First-principles data

| compound | space group | theory | result |
|---|---|---|---|
| BaAg2SnGe | I4mm | r2SCAN | Bader volume averaged over Ba sites 27.0 Å³; Bader volume averaged over Ag sites 22.9 Å³; Bader volume averaged over Sn sites 27.9 Å³; Bader volume averaged over Ge sites 24.1 Å³ |
| KCaUBr6 | P-31c, trigonal | r²SCAN+U | spacing between the uppermost valence band and the next one of like spin 0.00 eV; ΔE to VB top of opposite spin 2.47 eV |
| TcAlSi | P4/nmm, tetragonal | r2SCAN | electron effective mass m* 0.63 m₀ |
| LaScGa | Cmcm, orthorhombic | r2SCAN | saturation magnetic polarisation Js 0.17 T; spin polarisation at the Fermi level 47 % |